DFT results

We ran LDA (VWN) on LiAlSe₂ (lithium aluminum selenide) (space group P3̄m1) and found that its mean electron effective mass is 0.36 electron masses.
When ordered In₀.₅Al₀.₅As₀.₅Sb₀.₅ (space group P222₁) is calculated with r2SCAN, the lowest optical phonon at the zone centre (negative if imaginary) is 47.56 cm⁻¹.
When Co₃Al₂Si (space group P4/mmm) is calculated with LDA, the net magnetic moment is 0.1 μB per atom.
We ran optB88-vdW on V₂Te (space group P4/nmm) and found that its volume is 19 Å³ per atom.
When In₃TeIS (space group P3m1) is calculated with SevenNet-l3i5 (machine-learned potential), the volume is 31 Å³ per atom.
We ran rigid-ion Morse (force field) on ordered Sr₀.₅Ca₀.₅O (space group P4/mmm) (under an applied pressure of 8 GPa) and found that its volume is 14 Å³ per atom.
We ran r2SCANh on ScGa₂N₃ (space group Immm) and found that its computed smallest direct gap is 2.888 eV.
When Ba₂AlVO₆ (space group Fm3̄m) is calculated with AM05, the mean electron effective mass is 1.27 electron masses.
We ran rVV10 on Hf₂SnPtSe₈ (space group P2/m) (-2.4% [100] uniaxial strain) and found that its volume is 25 Å³ per atom.
When AgInS2 (I-42d) is measured, the density is 5 g/cm³ (chalcopyrite, low-temperature form) and a = 5.828, c = 11.19 Å (chalcopyrite, L.T., 298 K). We ran r2SCAN on chalcopyrite silver indium sulfide (space group I4̄2d) and found that its density is 4.836 g/cm³, its mean distance to the nearest neighbour is 2.501 Å, its lattice constant a is 5.897 Å, its lattice constant c is 11.33 Å and its mean distance from S to its 4 nearest neighbours is 2.521 Å.
When Mg₂SiSe₄ (space group Fd3̄m) is calculated with SevenNet-0 (machine-learned potential), the shear modulus (Hill average) is 23.77 GPa, the Young's modulus (Hill average) is 63.73 GPa, the elastic constant C11 is 92.11 GPa, the elastic constant C12 is 53.92 GPa, the elastic constant C44 is 27.52 GPa and the Poisson's ratio (Hill average) is 0.341.
We ran PBEsol on ZrVCu₂Ge₄ (space group P4mm) and found that its density is 7.796 g/cm³, its mean distance to the nearest neighbour is 2.544 Å, its lattice constant a is 3.675 Å, its lattice constant c is 8.826 Å and its mean distance from the Zr site to its 12 nearest neighbours is 2.884 Å.